{"formula": "RbCd(NO2)3", "sg": "R3", "xc": "DFT-r2SCAN", "position of the strongest Raman peak [cm^-1]": 119, "area percentage of the strongest Raman peak": 16, "scattering efficiency of the strongest Raman-active phonon [×10⁻⁹ per cm per sr]": 99, "summed Raman efficiency ΣS_i (all peaks) [×10⁻⁹ per cm per sr]": 610, "average electronic contribution to the dielectric constant": 2.76}
{"formula": "rhombohedral In₇S₁₀", "sg": "R32", "xc": "r2SCAN+rVV10 and r2SCAN", "position of the strongest Raman peak [cm^-1]": 229, "area percentage of the strongest Raman peak": 15, "scattering efficiency of the strongest Raman-active phonon [×10⁻⁹ per cm per sr]": 740, "summed Raman efficiency ΣS_i (all peaks) [×10⁻⁹ per cm per sr]": 4800, "average electronic contribution to the dielectric constant": 5.43}